Calculated properties

Hg6(PF6)Te4F3 (space group I4/m), gap: HSE06, wavelength: 589, thickness: 500 by r2SCAN with spin-orbit coupling, by independent particles and with the shift to HSE06's gap → spread of the onset of absorption between polarisations with spin-orbit coupling 0.27 eV, absorption coefficient at 589 nm with spin-orbit coupling 0.00 per μm, limiting solar efficiency of a film 500 nm thick with spin-orbit coupling 2.1 %, electronic permittivity by independent particles with spin-orbit coupling 5.03, Abbe number with spin-orbit coupling 9.6
ScTeCl (space group Pmmn, No. 59), gap: HSE06, wavelength: 589, thickness: 500 by r2SCAN with spin-orbit coupling, by independent particles and with the shift to HSE06's gap → spread of the onset of absorption between polarisations with spin-orbit coupling 0.77 eV, limiting solar efficiency of a film 500 nm thick with spin-orbit coupling 19.7 %, electronic permittivity by independent particles with spin-orbit coupling 6.99
Cs₂Ag₃I₇ (space group Pm, No. 6), gap: HSE06, wavelength: 589, thickness: 500 by r2SCAN with spin-orbit coupling, by independent particles and with the shift to HSE06's gap → spread of the onset of absorption between polarisations with spin-orbit coupling 2.09 eV, limiting solar efficiency of a film 500 nm thick with spin-orbit coupling 28.1 %, electronic permittivity by independent particles with spin-orbit coupling 5.42
Na₄TiSe₄ (space group Pnma, No. 62), gap: HSE06, wavelength: 589, thickness: 500 by r2SCAN with spin-orbit coupling, by independent particles and with the shift to HSE06's gap → spread of the onset of absorption between polarisations with spin-orbit coupling 0.02 eV, absorption coefficient at 589 nm with spin-orbit coupling 0.00 per μm, limiting solar efficiency of a film 500 nm thick with spin-orbit coupling 3.3 %, electronic permittivity by independent particles with spin-orbit coupling 4.76, Abbe number with spin-orbit coupling 7.9
BaYAgTe₃ (space group Cmcm, No. 63), gap: HSE06, wavelength: 589, thickness: 500 by r2SCAN with spin-orbit coupling, by independent particles and with the shift to HSE06's gap → spread of the onset of absorption between polarisations with spin-orbit coupling 0.83 eV, limiting solar efficiency of a film 500 nm thick with spin-orbit coupling 16.6 %, electronic permittivity by independent particles with spin-orbit coupling 7.91
Sr₄Al₆O₁₂Te (space group I-43m, No. 217), gap: HSE06, wavelength: 589, thickness: 500 by r2SCAN with spin-orbit coupling, by independent particles and with the shift to HSE06's gap → spread of the onset of absorption between polarisations with spin-orbit coupling 0.00 eV, absorption coefficient at 589 nm with spin-orbit coupling 0.00 per μm, electronic permittivity by independent particles with spin-orbit coupling 2.96, Abbe number with spin-orbit coupling 20.8
Sr₃SnTe₄ (space group I4/mmm, No. 139), gap: HSE06, wavelength: 589, thickness: 500 by r2SCAN with spin-orbit coupling, by independent particles and with the shift to HSE06's gap → spread of the onset of absorption between polarisations with spin-orbit coupling 1.26 eV, limiting solar efficiency of a film 500 nm thick with spin-orbit coupling 32.3 %, electronic permittivity by independent particles with spin-orbit coupling 9.34
Sr₂AgPI₂ (space group P6₃/mmc, No. 194), gap: HSE06, wavelength: 589, thickness: 500 by r2SCAN with spin-orbit coupling, by independent particles and with the shift to HSE06's gap → spread of the onset of absorption between polarisations with spin-orbit coupling 1.49 eV, limiting solar efficiency of a film 500 nm thick with spin-orbit coupling 28.2 %, electronic permittivity by independent particles with spin-orbit coupling 5.81
HgAsO₃ (space group P-31m, No. 162), gap: HSE06, wavelength: 589, thickness: 500 by r2SCAN with spin-orbit coupling, by independent particles and with the shift to HSE06's gap → spread of the onset of absorption between polarisations with spin-orbit coupling 0.75 eV, absorption coefficient at 589 nm with spin-orbit coupling 0.00 per μm, limiting solar efficiency of a film 500 nm thick with spin-orbit coupling 4.9 %, electronic permittivity by independent particles with spin-orbit coupling 4.04